{"compound": "gallium aluminum sulfide Ga7AlS8", "space_group": "P3m1, No. 156", "system": "+2% equibiaxial strain in (0001), other strain components zero", "method": "rVV10", "calculated energy band gap [eV]": 0.82}
{"compound": "gold copper gallium sulfide AuCu2GaS4", "space_group": "I-42m, No. 121", "system": "-1% (001) biaxial strain", "method": "DFT (r2SCAN)", "cell parameter a [Å]": 5.345, "lattice parameter c [Å]": 10.64, "ρ [g/cc]": 5.704, "mean nearest-neighbour (NN) spacing [Å]": 2.289, "shortest center-to-vertex distance in the Ga coordination polyhedron [Å]": 2.286, "maximum first-shell bond length around gallium [Å]": 2.286}
{"compound": "C4Ge3Si", "space_group": "P-6m2, No. 187", "method": "DFT (LDA)", "calculated energy band gap [eV]": 1.29}
{"compound": "indium cadmium sulfide In4CdS3", "space_group": "P2/c, No. 13", "method": "PET-OMAD-S (machine-learned potential)", "Hill shear modulus [GPa]": 14.55, "aggregate Young's modulus Y (VRH) [GPa]": 39.87, "Poisson's ratio (Voigt–Reuss–Hill average)": 0.370, "longitudinal sound speed in the polycrystalline material [km s⁻¹]": 3.412, "polycrystalline transverse sound velocity [km s⁻¹]": 1.552, "θ_D^el [K]": 183.3}
{"compound": "cesium indium fluoride Cs2InF5", "space_group": "P4/mmm, No. 123", "system": "-1.5% (001) biaxial strain", "method": "hybrid DFT (HSE06)", "atomic volume [Å³/atom]": 23.8}
{"compound": "L12 Ir3Nb", "method": "DFT (PBEsol)", "formation energy from the elements [eV per atom]": -0.63}
{"compound": "cadmium iron oxide", "space_group": "Imma, No. 74", "method": "DFT (r2SCAN)", "formation energy from the elements [eV per atom]": -1.48, "measured": "CdFe2O4 (Fd-3m): formation enthalpy = -1069.8 kJ/mol"}
{"compound": "cadmium mercury zinc sulfide Cd2HgZnS4", "space_group": "Pm, No. 6", "method": "DFT (LDA)", "remark": "doubtful: it includes the strain energy of another functional's geometry", "formation energy from the elements [eV per atom]": -0.59}
{"compound": "cobalt platinum titanium silicide CoPtTi2Si4", "space_group": "Pm, No. 6", "method": "DFT (r2SCAN)", "formation energy from the elements [eV per atom]": -0.48}
{"compound": "NbPt5Pd2", "space_group": "I4/mmm", "method": "PET-OMAD-S (machine-learned potential)", "atomic volume [Å³/atom]": 15.1}
{"compound": "CSe2", "space_group": "P42/mnm", "system": "at 2 GPa", "method": "HISS", "remark": "doubtful", "directional harmonic mean hole mass ⟨1/m_h*⟩⁻¹ [m_e]": 0.587}
{"compound": "CoNiInSb", "space_group": "Pmma", "method": "DFT (r2SCAN)", "density of states within about 0.2 eV of the Fermi energy [states/eV per atom]": 0.545, "near-E_F spin polarization [%]": -24.65, "maximum local spin moment [μ_B]": 1.164}
{"compound": "Ru-Ni-Al compound Ru3Ni2Al5", "space_group": "P2/m, No. 10", "method": "AM05", "density of states within about 0.2 eV of the Fermi energy [states/eV per atom]": 0.247}
{"compound": "Na3Ba3As2Bi", "space_group": "P-62m", "system": "at 4.5 GPa", "method": "DFT (PBEsol)", "calculated energy band gap [eV]": 0.54}
{"compound": "LuVPO", "space_group": "Pmma", "system": "-1% biaxial strain in the (100) plane", "method": "PBEsol+DMFT", "highest long-lived on-site d-electron moment in the paramagnetic (PM) phase [μ_B]": 2.818, "maximum instantaneous local moment of a d shell [μ_B]": 2.999}
{"compound": "Ba-Pt-Cu-Sn compound Ba2Pt3CuSn4", "space_group": "P-4m2, No. 115", "system": "ε_[001] = +1.5%, uniaxial", "method": "DFT (PBEsol)", "density of states within about 0.2 eV of the Fermi energy [states/eV per atom]": 0.511, "strain energy per atom [meV atom⁻¹]": 1.284, "uniaxial normal stress (compression negative) [GPa]": 1.135}